First-principles data

Q: What does r²SCAN give for an O atom (bonded to 2 In and 2 Ga; 3.76 Å from the defect) at interstitial H (charge +1; as a hydroxyl; nearest metals Ga at 2.4 Å, Ga at 2.6 Å, In at 2.7 Å, In at 2.8 Å and In at 2.8 Å) in amorphous InGaZnO4 (remark: such values missed their lab check; a learned potential made the glass)?
A: The quadrupole coupling C_Q of ¹⁷O is -2.53 MHz and the field-gradient asymmetry η is 0.47.